Computed values

Compound	Space group	System	Functional	Remark	Result
AuCa₂CuP₂	P6̄m2, no. 187	-	rev-vdW-DF2	doubtful: the average over energy may be far from the value at the Fermi level itself, and can even change the other way	average DOS within approximately ±0.4 eV of the Fermi level 0.258 states/eV per atom
La₄SrTe₅	I4/mmm, no. 139	neutral interstitial Sr (Srᵢ), cell size N_atoms = 30	N12	-	average DOS within approximately ±0.4 eV of the Fermi level 0.988 states/eV per atom
Ta3W2N5	P-6m2	neutral N vacancy (site 2 of 3), 40-atom cell	PBEsol	-	average DOS within approximately ±0.4 eV of the Fermi level 0.317 states/eV per atom
beta-MoGe2	I4/mmm	-	vdW-DF3-opt1	-	average DOS within approximately ±0.4 eV of the Fermi level 0.265 states/eV per atom
Ga₄Pt₃Y₂Zn	P4̄m2, no. 115	neutral vacant Ga site (Vac_Ga) (site 3 of 3), cell size N_atoms = 30	HSE06	-	average DOS within approximately ±0.4 eV of the Fermi level 0.410 states/eV per atom
CuGeTi	P6₃mc, no. 186	-	SOGGA	-	average DOS within approximately ±0.4 eV of the Fermi level 0.526 states/eV per atom
Ga6AlSn	P4/mmm	neutral Ga-on-Sn antisite, 32-atom cell	SCAN+rVV10	-	average DOS within approximately ±0.4 eV of the Fermi level 0.448 states/eV per atom
C₂MoNb₂Ta	P3m1, no. 156	B incorporated on the C sublattice (B_C) (next to 6 Nb), 1 in every 8 substituted	HISS	-	average DOS within approximately ±0.4 eV of the Fermi level 0.243 states/eV per atom
ZrPt6Sn	P4/mmm	-	AM05	-	average DOS within approximately ±0.4 eV of the Fermi level 0.322 states/eV per atom
HfN₆Ta₅	P3̄m1, no. 164	-	r²SCAN	-	average DOS within approximately ±0.4 eV of the Fermi level 0.295 states/eV per atom
Al₆Ni₅Pt	P4/mmm, no. 123	-	r2SCAN+rVV10	-	average DOS within approximately ±0.4 eV of the Fermi level 0.403 states/eV per atom
FePd₇	Fm3̄m, no. 225	neutral N in an interstitial position (Nᵢ), cell size N_atoms = 32	vdW-DF-C09	-	average DOS within approximately ±0.4 eV of the Fermi level 1.226 states/eV per atom; spin polarisation of the electronic states near the Fermi level -26.52 %; net spin magnetization integrated over the cell 19.15 μB; highest spin moment of any atom 3.409 μB
AuGaZr₄	P4/mcc, no. 124	neutral interstitial Ga (Gaᵢ), cell size N_atoms = 24	PBEsol	-	average DOS within approximately ±0.4 eV of the Fermi level 0.992 states/eV per atom
Ga₄LaPt₆	P6̄m2, no. 187	Si incorporated on the Ga sublattice (Si_Ga) (9-fold site), 1 in every 12 substituted	MS-PBEl	-	average DOS within approximately ±0.4 eV of the Fermi level 0.410 states/eV per atom
6R-tantalum diselenide	-	Hf incorporated on the Ta sublattice (Hf_Ta) (site 2 of 2), x_Hf = 12.5%	r2SCAN+rVV10	doubtful: the cells may differ in a second way, such as a distortion that only some of them made, so their differences needn't come from the stated change	average DOS within approximately ±0.4 eV of the Fermi level 0.466 states/eV per atom
InNbV₄	F4̄3m, no. 216	-	SCAN+rVV10	-	average DOS within approximately ±0.4 eV of the Fermi level 1.138 states/eV per atom
O₄PuSr	R3̄m, no. 166	neutral Pu-on-Sr antisite defect (Pu_Sr), cell size N_atoms = 24	LDA+U	doubtful	average DOS within approximately ±0.4 eV of the Fermi level 0.398 states/eV per atom; spin polarisation of the electronic states near the Fermi level 63.46 %
AsPd₄Sn₃Sr₂	P4̄m2, no. 115	neutral vacant Sn site (Vac_Sn) (4-fold site), cell size N_atoms = 30	PBEsol	-	average DOS within approximately ±0.4 eV of the Fermi level 0.493 states/eV per atom
Ba₃CaNi	R3̄m, no. 166	Al incorporated on the Ni sublattice (Al_Ni), 1 in every 7 substituted	r²SCAN	-	average DOS within approximately ±0.4 eV of the Fermi level 1.016 states/eV per atom
MgLaNi2As2	C2/m	In substituting for Mg, 1 in 4	r²SCAN	-	average DOS within approximately ±0.4 eV of the Fermi level 0.447 states/eV per atom
Hf6InPb	P-6m2	-	r²SCAN	-	average DOS within approximately ±0.4 eV of the Fermi level 0.692 states/eV per atom; Voigt–Reuss–Hill shear modulus 43.35 GPa; Hill-averaged Young's modulus 115.5 GPa; isotropic Poisson ratio (VRH) 0.333; longitudinal sound velocity vl (polycrystalline) 3.608 km s⁻¹; transverse elastic wave velocity in the polycrystal 1.807 km s⁻¹
GaOSc₃	Pm3̄m, no. 221	neutral Ga-on-Sc antisite defect (Ga_Sc), cell size N_atoms = 40	r²SCAN	-	average DOS within approximately ±0.4 eV of the Fermi level 0.614 states/eV per atom
Pt3NiCu4	Amm2	neutral Pt-on-Cu antisite (next to 7 Cu and 5 Pt), 32-atom cell	PBEsol	-	average DOS within approximately ±0.4 eV of the Fermi level 0.998 states/eV per atom; spin polarisation of the electronic states near the Fermi level -6.46 %; net spin magnetization integrated over the cell 0.886 μB; highest spin moment of any atom 0.220 μB
AlAu₂Ti	Fm3̄m, no. 225	Ag incorporated on the Au sublattice (Ag_Au), 1 in every 16 substituted	HISS	-	average DOS within approximately ±0.4 eV of the Fermi level 0.320 states/eV per atom